[r2SCAN] Eu1 N7 Si4 Yb1 (space group P6₃mc): largest sphere-integrated spin magnetisation = 6.72 Bohr magnetons, avg. spin splitting (VBM − 1 eV to VBM) = 0.004 eV, average spin splitting within 1 eV above the conduction band minimum = 0.001 eV
[r2SCAN+rVV10] C₁₄H₁₂Br₂S₃ (space group P2₁2₁2): electric field gradient V_zz at Br = 71.9 ×10²¹ V/m², asymmetry parameter η of the Br EFG tensor = 0.12, absolute value of the nuclear quadrupole coupling constant of bromine = 537 MHz, highest NQR transition frequency for Br = 269 MHz